Simulation summary

HSE03 run on ZnInGa, (001) film, ≈12-Å-thick layer with the outermost Ga substituted by Cd, indices in the ordered crystal's lattice basis finished: work function = 3.70 eV
HSE06 run on trigonal TaWMoN3 (P3), substitutional ruthenium on the molybdenum site (RuMo), on 1 of 6 sublattice sites finished: electronic density of states near the Fermi level (within about 0.4 eV) = 0.402 states/eV per atom
PBEsol run on tetragonal PtPd2Al (I4/mcm), substitutional manganese on the platinum site (MnPt), on 1 of 8 sublattice sites finished: ΔE_sub = 0.60 eV
LDA run on monoclinic Cd3Hg4Te7 (Cm), substitutional silver on the mercury site (AgHg) (site 2 of 4), on 1 of 8 sublattice sites (remark: doubtful: it includes the strain energy of another functional's geometry) finished: ΔE_sub = 0.80 eV
r²SCAN run on tetragonal MnCu4S5(100) surface (I-4), 12.1 Å thick film finished: electronic density of states near the Fermi level (within about 0.2 eV) = 0.613 states/eV per atom, spin polarisation in the vicinity of the Fermi level = 30.11 %, largest atomic spin magnetic moment = 3.636 Bohr magnetons
PBEsol run on V2AgO6 (P-1), (100) surface, 10.4 Å film finished: work function = 6.61 eV
HSE06 run on tetragonal Zr2TaGe2 (P4/mbm) finished: cell volume per atom = 18.2 Å3/atom
PET-OMat-S (machine-learned potential) run on trigonal ordered InP0.5As0.375Sb0.125 (P3m1), neutral vacancy on the phosphorus sublattice (VP) (site 3 of 4), relative to the pure elements, supercell of 48 atoms finished: energy of formation = 2.05 eV
SevenNet-l3i5 (machine-learned potential) run on cubic Laves phase NbCo2, substitutional rhodium on the cobalt site (RhCo), on 1 of 16 sublattice sites finished: ΔE_sub = -0.07 eV
LDA run on SrRuGa, (101) film, ~8 Å thick, indexed on the ordered crystal's axes finished: work function = 3.92 eV
HSE06 run on tetragonal V8Mo(101) surface (I4/mmm), 8.5 Å thick film finished: electronic density of states near the Fermi level (within about 0.2 eV) = 0.943 states/eV per atom
r2SCAN+rVV10 run on hexagonal MoRu4Co(11-20) surface (P-6m2), 5.4 Å thick film (remark: doubtful: it includes the strain energy of another functional's geometry) finished: specific surface energy = 3.36 J/m2